Simulation summary

DFT-PBEsol predicts that a neutral interstitial H atom in Fe2Se3O9 (P63/m) (28-site supercell) (remark: not the ground state; doubtful: the moment doesn't fit the electron count, so bands are partly filled on this k-mesh) has a net spin magnetisation per cell of 15.45 Bohr magnetons and a max. atomic spin moment ms of 3.568 Bohr magnetons. MS2 gives Ga3Hf5 (P63/mcm) (remark: doubtful: the average over energy may be far from the value at the Fermi level itself, and can even change the other way) a density of electronic states g(E) within roughly 0.4 eV on either side of the Fermi level of 0.708 states/eV per atom. DFT-PBEsol gives a (110)-cut slab of indium monoarsenide (~9 Å thick, outermost As replaced by P) an ionization potential (IP) of 5.13 eV. DFT-r2SCAN gives a neutral vacancy on the O sublattice (site 1 of 2) in Ga2InAlO6 (R3) (40-atom cell, chemical potentials of the pure elements) a defect formation energy of 4.54 eV. DFT (LDA) gives TiMoN (Imma) (remark: doubtful: it includes the strain energy of another functional's geometry) a formation energy of -1.27 eV per atom. DFT-PBE gives the (010) surface of Ru2CoNi3Al6 (Cmmm) (12.5 Å film) a mean nearest-neighbour distance of 2.477 Å, a separation of the film's two opposite outermost atomic planes of 10.52 Å and a smallest interatomic separation of 2.402 Å. optB88-vdW predicts that hcp copper(0001) (d_slab = 6.2 Å) (remark: doubtful) has a density of electronic states g(E) within roughly 0.2 eV on either side of the Fermi level of 0.345 states/eV per atom. PET-OMat-S+D3(BJ) (machine-learned potential) predicts that a neutral vacancy on the Mo sublattice (next to 3 Se and 3 Te) in Mo2Se3Te (P3m1) (24-atom cell, chemical potentials of the pure elements) has a defect formation energy of 3.54 eV. DFT-PBE predicts that a neutral In-on-Sc antisite in ScInN2 (R-3m) (28-atom cell) has an average outward breathing displacement of the defect's nearest neighbours of 0.046 Å and a greatest distance moved by any host atom of 0.052 Å. DFT-PBE gives the (010) surface of PdNiGe2 (Pmn21) (5.6 Å film) a calculated VBM–CBM gap of 0.00 eV. HSEsol predicts that a sheet of Al6Te3Se2S (remark: doubtful) has a CBM depth below vacuum of 3.60 eV. PBE+D3(BJ) predicts that In4Se3S (P3m1) has a C13 of 13.24 GPa, a C33 of 39.68 GPa, a C44 of 9.33 GPa and a VRH Poisson's ratio of 0.276. optB86b-vdW gives the (100) surface of Cu2Sb-type MnAlGe (P4/nmm) (3.8 Å film) a density of electronic states g(E) within roughly 0.2 eV on either side of the Fermi level of 0.821 states/eV per atom, a spin polarization around the Fermi energy of -34.65 % and a max. atomic spin moment ms of 2.800 Bohr magnetons. PBE+D3(BJ) predicts that a neutral vacancy on the Al sublattice in Al2SrSi2 (P-3m1) (30-site supercell) has a density of electronic states g(E) within roughly 0.4 eV on either side of the Fermi level of 0.285 states/eV per atom. DFT-HSE06 gives a Ge substitutional on B (site 1 of 2) in β-Sc3LaB4O12 (25% Ge doping) a calculated largest energy gap near the Fermi level of 2.735 eV, a calculated occupied-unoccupied gap of 2.060 eV, a net spin magnetisation per cell of 1 Bohr magnetons and a max. atomic spin moment ms of 0.350 Bohr magnetons. PBE+D3 predicts that indium monoantimonide-I has a formation energy of -0.13 eV per atom. Measurements on it find a formation enthalpy of -30.5 kJ/mol (cubic, 298 K). DFT (LDA) predicts that the (001) surface of rock-salt PbS (Fm-3m) (14.6 Å film) has a surface energy σ of 0.34 J/m2. DFT-r2SCAN gives MgSnZn6O8 (Cm) a formation energy of -1.69 eV per atom. DFT-PBEsol gives AuPd2(001) (Cmcm) (d_slab = 7.9 Å) a work function Φ of 5.36 eV. DFT-PBEsol gives MoVLi2O4(010) (C2/m) (d_slab = 5.5 Å) a work function Φ of 3.30 eV. PBE+D3(BJ) predicts that GeSiO4(001) (C2) (d_slab = 19.0 Å) has an ionization potential (IP) of 8.25 eV. GFN1-xTB (tight binding) predicts that a neutral vacancy on the S sublattice (next to 3 Nb) in MoNbS4 (P-6m2) (24-site supercell) has a density of electronic states g(E) within roughly 0.4 eV on either side of the Fermi level of 0.439 states/eV per atom. DFT-PBEsol gives a Ga substitutional on Hg (site 1 of 2) in In2Hg5Te8 (I-4m2) (1 in every 10 substituted) (remark: doubtful) a substitutional energy of -0.13 eV. PBEsol+D3 predicts that a neutral interstitial H atom in willemite-II trisilicon tetranitride (I-43d) (28-atom supercell, Si-rich conditions) (remark: doubtful: it includes the strain energy of another functional's geometry) has a defect formation energy of 2.55 eV. DFT-r2SCAN predicts that a P substitutional on As in ThCr2Si2-type Ru2BaAs2 (1 in every 10 substituted) has a density of electronic states g(E) within roughly 0.4 eV on either side of the Fermi level of 0.369 states/eV per atom. DFT-PBE predicts that In2Mg3SiO8 (Cm) has a mean atomic volume of 11.7 Å^3/atom. DFT (LDA) gives anatase iridium(IV) oxide(110) (d_slab = 4.1 Å) (remark: doubtful: it includes the strain energy of another functional's geometry) a surface energy σ of 2.28 J/m2. PET-OMat-S (machine-learned potential) predicts that a neutral vacancy on the Ti sublattice (site 1 of 2) in NASICON-type Ti4CaP6O24 (35-atom cell, chemical potentials of the pure elements) has a defect formation energy of 16.50 eV. RPBE+D3 predicts that a neutral Ga-on-As antisite defect in CuAu-I ordered GaInAs2 (P-4m2) (referenced to the elemental phases, 32 atoms per supercell, biaxial ε∥ = +1.5% in (001)) (remark: doubtful: it includes the strain energy of another functional's geometry) has a defect formation energy of 1.76 eV. PET-OMAD-S (machine-learned potential) predicts that MoWGe2Si2 (P4mm) has a mean atomic volume of 14.1 Å^3/atom. DFT-PBE gives Al2PtIr(110) (P4/mmm) (d_slab = 4.1 Å) a work function Φ of 4.92 eV. DFT-PBE predicts that SnHfGe3SiN8 (Pm) has a CBM effective mass of 0.29 m_e.